First-principles data

[r2SCAN+rVV10] Fr5PdO2Se (P4/mmm): ΔEf = -1.05 eV atom⁻¹
[r2SCAN+rVV10] PbAc2I2 (#166): ΔEf = -1.37 eV atom⁻¹
[r2SCAN+rVV10] Rb2Pd3Se4 (#69): ΔEf = -0.81 eV atom⁻¹
[r2SCAN] LaAg2TeO6 (P21/c): ΔEf = -1.44 eV atom⁻¹